Calculated properties

Calculations on a C atom (bonded to O and 2 C; one of 2 alike) of intact adsorbed acetylacetone (enol) on hydroxylated monoclinic HfO2(-111), with 2.3 terminal OH, 2.3 bridging OH and 2.3 H2O per nm² (coverage 0.76 per nm²) with r²SCAN ΔSCF on r²SCAN+rVV10 geometries (remark: not checked against measurements; at best metastable, as a reacted form is lower) yield an initial-state part of the C 1s shift (relative to C bonded to O and 2 C in gaseous Hacac, C-O 1.25 Å, C-C 1.43 to 1.50 Å) of 1.36 eV.